First-principles data

## single K atom on free-standing ML 1H-MoS$_2$ with an in-plane S divacancy, both vacancies in the top face at adjacent sites
RPBE on r2SCAN+rVV10 geometries results
remark: not checked against measurements
energy barrier for penetration through the sheet from above, measured from the landing site: 9.57 eV
out-of-plane diffusion barrier across the sheet from the bottom side, from the landing site: 9.36 eV

## surface step NH$_3$* + I* ⟶ NH$_2$* + HI* on TaSi$_2$(10-12) terminated by Si
rev-vdW-DF2 results
length of the breaking N-H bond in the transition state: 1.64 angstrom
H···I distance in the TS geometry (bond making): 1.77 angstrom
modulus of the imaginary harmonic frequency of the transition structure on a rigid slab: 504 cm-1
net Bader charge of the adsorbate at the transition state: -0.65 e
ZPE(TS) − ZPE(reactant state): -0.21 eV

## amorphous indium gallium oxide (1:5 In:Ga) with one O replaced by N, in place of an O atom that was bonded to four Ga atoms at 1.89, 1.93, 2.06 and 2.28 Å
HISS results
remark: a learned potential made the glass; not checked against measurements, and a related check on crystals missed; a single hole may be bound too weakly; one site in one model
(0/−) level's depth below the conduction band minimum: 1.56 eV
acceptor ionization energy (0/−): 2.62 eV

## aluminum–iridium neutral-atom pair in isolation, ΔE = E$_{pair}$ − ΣE_atom, lowest electronic state identified
scalar-relativistic r2SCAN results
remark: not checked against measurements; lacks spin-orbit coupling, which matters here
pair interaction energy at an interatomic distance of 1.5 Å: 8.747 eV
pair interaction energy at an interatomic distance of 1.6 Å: 3.984 eV
pair interaction energy at an interatomic distance of 1.8 Å: -1.353 eV
pair interaction energy at an interatomic distance of 2 Å: -3.316 eV

## gaseous Mo(NH2)4, name: tetraamidomolybdenum
ωB97M-V//ωB97X-D3(BJ) results
lowest-energy spin multiplicity: 1

## a-SiO$_2$ functionalized with OH at 4.1 groups/nm², Si atom (in a molecule with no bond to the surface; bonded to 2 N and 2 C) of intact adsorbed SiMe2(NMe2)2, coverage = 0.69/nm2
PBEsol ΔSCF on r2SCAN+rVV10 geometries results
remark: not checked against measurements; one small patch, and a learned potential made the glass; the surface is metastable, as it has a lower form
XPS chemical shift of Si 2p3/2 relative to silicon bonded to 2 N and 2 C in gaseous BDMADMS: 0.91 eV

## gas-phase DEA channel Ni(CO)$_2$(OH$_2$) + e⁻ → Ni(CO)(OH$_2$)⁻ + CO
B2GP-PLYP-D3(BJ)//ωB97X-D3(BJ) results
remark: not checked against measurements
thermodynamic threshold energy at 0 K: 1.09 eV

## a free-standing (110) film of 8 cation layers cut from monoclinic (P21/c) Hf0.5Zr0.5O2, Hf and Zr in alternate planes, at +1.5% biaxial strain, bare
r2SCAN+rVV10 results
remark: not checked against measurements; the k-mesh can miss a band edge
IP (surface with the higher vacuum level): 6.06 eV
IP (surface with the lower vacuum level): 6.03 eV
electron affinity (EA) at the higher-vacuum-level face: 1.88 eV
electron affinity relative to the lower of the film's two vacuum levels: 1.84 eV
calculated energy band gap (counting any surface states): 4.18 eV

## tetragonal Co2 Hf1 Si2 (I4/mmm), crystal structure from r2SCAN
r2SCAN+SOC + Boltzmann transport with a constant relaxation time results
remark: the same calculation in r2SCAN missed its lab check on Hall coefficients for a constant mean free path; a component's sign depends on the scattering that is assumed
ordinary R$_H$ (B ∥ a, B → 0, 295 K): 1.35 ×10⁻¹⁰ m³/C
295 K low-field ordinary Hall coefficient (B along c, electrons negative, holes positive): 1.36 ×10⁻¹⁰ m³/C
direction-averaged ordinary low-field Hall coefficient R$_H$ at 295 K (negative for electrons): 1.36 ×10⁻¹⁰ m³/C

## the aqueous cleavage of the Si-N bond of Si(NHSiH3)2(OH)-NHSiH3 (a cluster model of silicon nitride) by NH3, 3 further explicit waters, etchant at 1 mol/L, associative path
PBE0-D3(BJ)/SMD//B3LYP-D4 results
remark: this method missed its lab check; in ωB97M-V/SMD it lies below a neighboring minimum, so is no barrier from that side
Gibbs energy of the Si–N cleavage transition state (TS2) at 25 °C measured from the reactants at infinite separation: 81.7 kJ mol⁻¹

## amorphous Si$_3$N$_4$ film surface with NH$_2$ and NH site densities of 4.3 and 4.3 nm⁻², respectively, reaction MoOF4 → MoOF3* + F* at a full inhibitor layer of acetylacetone (enol) (bound by Hacac + NH2* → C5H7O2* + NH3; 3.4 per nm²), less one molecule per cell,, 1.16 nm² slab cell, gas phase at 10 Pa
transition-state theory on rev-vdW-DF2//r2SCAN+rVV10 results
remark: not checked against measurements; an unconfirmed saddle; its edge-sharing tetrahedra may be unusually reactive; one patch of a glass that a learned potential made; other bonds change too; the slab has a lower form; with estimated vibrations
log10(net TOF / s⁻¹) at 250 °C, without competing reactions: -12.2
log10(net TOF / s⁻¹) at 400 °C, without competing reactions: -10.0
log10(net TOF / s⁻¹) at 550 °C, without competing reactions: -8.6

## rupture of the Si–O bond in the SiF$_2$-O moiety of the SiF$_2$O(SiH$_2$O) ring (a cluster mimicking strained SiO$_2$) by HF in aqueous medium, 3 extra explicit H2O, [etchant] = 1 M, associative pathway
PBE0-D3(BJ)/SMD//B3LYP-D4 results
remark: this method missed its lab check
free energy of the product complex with respect to the isolated reactants at 25 °C: -98.8 kJ mol⁻¹

## the gas-phase dissociative electron attachment e⁻ + MnOCl2 → MnOCl⁻ + Cl
PBE0-D3(BJ)//ωB97X-D3(BJ) results
remark: not checked against measurements; the double hybrid and the other functionals disagree
thermodynamic threshold energy at 0 K: 0.26 eV

## cubic Ir (Fm-3m), interstitial C paired with Al substituting for Ir, 108-atom host supercell
PBEsol on rescaled r2SCAN geometries results
remark: not checked against measurements; the interaction reaches far, so further shells and periodic images may matter
binding energy (most stable structure identified, positive for attraction and negative for repulsion): 0.170 eV

## gas-phase dissociative ionization e⁻ + GaMe2(vinyl) → GaMe(vinyl)⁺ + CH3 + 2 e⁻
r2SCAN-D4//ωB97X-D3(BJ) results
remark: not checked against measurements
thermodynamic threshold energy at 0 K: 9.06 eV

## CH$_3$C(O)$_2$CHC(CH$_3$)O(a) → CH$_3$C(O)$_2$CHC(CH$_2$)O(a) + H(a) on the Ru(10-11) facet
r2SCAN+rVV10//rev-vdW-DF2 results
remark: the same calculation in rev-vdW-DF2 missed its lab check
barrier height from the adsorbed reactant to the transition state: 0.28 eV

## bare Mo(110), O atom (bonded to 2 H, and to Mo of the surface) of intact adsorbed H2O, coverage 0.89 per nm²
r2SCAN+rVV10 results
remark: at best metastable, as a reacted form is lower
O–H bond length: 0.97 angstrom
adsorbate–substrate bond distance d(O–Mo): 2.29 angstrom
height h above the top non-H atom of the adsorbate-free slab: 2.4 angstrom

## clean α-Al$_2$O$_3$(0001) surface, reaction Al* + Hhfac(g) → Al(hfac)* + H* (on O) at a top Al atom (originally bonded to 3 O), 1.37 nm² surface cell
rev-vdW-DF2//r2SCAN+rVV10 results
remark: not checked against measurements
ΔE$_{rxn}$ for the ligand-uptake step: -2.71 eV

## the aqueous cleavage of the Si-N bond of Si(NH2)2F-NHSiH3 (a cluster model of silicon nitride) by acid hydrolysis with H3O⁺, 6 further explicit waters, etchant at 1 mol/L, associative path
ωB97M-V/C-PCM//B3LYP-D4 results
remark: this method missed its lab check; the change with temperature is unreliable; probably overstates the barrier, as another protonated group would leave first; ωB97M-V's Si-N barriers are far below those from measured etch rates
log10 of the Eyring rate constant per bond (s⁻¹) at 80 °C and 1 M etchant: 5.8
log10 of the Eyring rate constant per bond (s⁻¹) at 160 °C and 1 M etchant: 6.9

## amorphous 2:2:1 indium-gallium-zinc oxide, In atom (neighbours O at 2.11, 2.12, 2.17, 2.34 and 2.39 Å; H at 1.89 Å; nearest metal Zn at 2.94 Å; 1.89 Å from the defect) at interstitial H (charge -1; as H on metal; nearest metals In at 1.9 Å, In at 2.0 Å, In at 2.2 Å, Zn at 2.9 Å and Ga at 3.2 Å)
r2SCAN ΔSCF results
remark: not checked against measurements; a learned potential made the glass; usually not the lowest form at this charge; without the cell's charged background, about 0.2 eV higher per unit of positive charge
In 3d binding energy relative to the average for indium in the defect-free film: -0.13 eV

## cleavage of hydrogen from surface-bound NH$_2$, with NH and H both staying adsorbed, on NiSi$_2$(111) terminated by silicon
RPBE//rev-vdW-DF2 results
barrier height from the adsorbed reactant to the transition state: 1.78 eV

## fcc rhodium bicrystal with a Σ3 [1-10] asymmetric tilt boundary joining (44-5) and (-2-27) planes
PBEsol results
remark: not checked against measurements
work of separation: 4.21 J/m2

## metal–ferroelectric–metal stack (P4mm KNbO$_3$ (001) film, VN (001) electrodes, short-circuited), 17 cation planes thick, ending in NbO2, rock-salt VN strained to fit the film, abrupt single-domain model, at the interface that the polarization points toward
r2SCAN+rVV10 results
remark: not checked against measurements
distance between the film's outermost cation plane and the first electrode plane: 2.07 angstrom
buckling of the interfacial electrode plane: 0.19 angstrom
area-normalized Bader charge of the adjacent half-electrode: 0.86 e/nm²
average atoms-in-molecules (AIM) charge q(O) of the film's outermost oxygen: -1.24 e
max. height of film O above the film's terminating cation layer: -0.03 angstrom

## silicon–zirconium neutral-atom pair in isolation, lowest electronic state found, unrestricted calculation
scalar-relativistic r2SCAN results
number of unpaired electrons (n$_α$ − n$_β$) at r = 1.8 Å: 2
number of unpaired electrons (n$_α$ − n$_β$) at r = 2 Å: 2

## the reaction CH3O* → CH3* + O* on Al-terminated Al3Ti(110)
optB88-vdW//rev-vdW-DF2 results
remark: the same calculation in rev-vdW-DF2 missed its lab check
barrier height from the adsorbed reactant to the transition state: 0.92 eV

## [MoO$_3$(OH)]⁻(aq) + Cl⁻(aq) + H⁺(aq) ⇌ [MoO$_3$Cl]⁻(aq) + H$_2$O
ωB97M-V/SMD//B3LYP-D4 with 12 explicit outer waters results
remark: not checked against measurements, and ωB97M-V/SMD's mean absolute error on binding constants is 1.8 log units
log10(K$_{eq}$) at T = 25 °C: -3.9
ΔG° of reaction at 25 °C: 22.2 kJ mol⁻¹

## hydroxylated monoclinic HfO$_2$(-111), with 2.3 terminal OH and 2.3 bridging OH per nm², after replacing 4.6 OH per nm² by F, 1.31 nm² surface cell
RPBE//r2SCAN+rVV10 results
modification-induced vacuum level shift, measured against the potential deep inside the slab: 0.34 eV

## HfO$_2$:Ce (Pca2₁, Ce on 6.25% of cation sites), (001) film, -2% biaxial strain, Hf$_{30}$Ce$_2$O$_{64}$ SQS cell, homogeneous polarization switching via Pbcm with O crossing the cation planes
HSE06 on r2SCAN+rVV10 geometries results
remark: not checked against measurements
polarization reversal barrier: 160.4 meV per formula unit

## low-density amorphous InGaZnO$_4$ (4.75 g/cm³), O atom (bonded to 2 In, 1 Ga and 1 Zn; to 1 In, 1 Ga and 2 Zn without the defect; 2.63 Å from the defect) at interstitial H (charge -1; as a hydroxyl; nearest metals Zn at 2.4 Å, In at 2.7 Å, In at 2.8 Å, Zn at 2.9 Å and In at 2.9 Å)
r2SCAN results
remark: not checked against measurements; a learned potential made the glass; metals trap two of the electrons, and in HSE06 such forms are almost never as stable as charge +1; includes a lasting rearrangement of the glass; without the cell's charged background, about 0.2 eV higher per unit of positive charge; with the core hole its sign may differ
O 1s binding energy shift in the initial-state approximation, relative to the O mean in the pristine film: -0.62 eV
ΔE$_B$(O 1s, initial state) with respect to the same site in the defect-free cell: -1.24 eV

## the reaction Ti(CH3NCH2)(N(CH3)2)Cl2* → Ti(N(CH3)2)Cl2* + CH3NCH2* on Si/Ti-terminated C54-TiSi2(131) (axes a < b < c)
harmonic transition-state theory on optB88-vdW//rev-vdW-DF2 results
remark: the same calculation in rev-vdW-DF2 missed its lab check on barriers
200 °C forward rate constant, log10(k/s⁻¹): 9.9
300 °C forward rate constant, log10(k/s⁻¹): 10.4
400 °C forward rate constant, log10(k/s⁻¹): 10.7
log10 of the backward rate constant in site⁻¹ s⁻¹ at 300 °C and unit coverages: 3.1

## an interstitial O2 molecule in amorphous In-Ga-Zn oxide (In:Ga:Zn = 3:1:2), at a site beside a void where it rests at charge 0 as a triplet O2 molecule, with O bonded to In at 2.59 Å, and O bonded to no metal
HSE06 (relaxed in HSE06) results
remark: a learned potential made the glass; not checked against measurements, and a related check on crystals missed; one site in one model
(0/2−) level's depth below the conduction band minimum: 0.32 eV
(0/−) level's depth below the conduction band minimum: 0.46 eV
(−/2−) level's depth below the conduction band minimum: 0.18 eV

## splitting of adsorbed Ta(NH$_2$)Cl$_4$ into adsorbed Ta(NH)Cl$_4$ and one hydrogen adatom on the nitrogen-terminated (10-11) plane of epsilon-phase TaN
optB88-vdW//rev-vdW-DF2 results
remark: the same calculation in rev-vdW-DF2 missed its lab check; a bond is so stretched that an adsorbate may be little more than its pieces; a lower path, on which other bonds change too, may exist; the barrier may be far too high, as the path may not begin at the reactant's lowest pose
barrier height from the adsorbed reactant to the transition state: 1.46 eV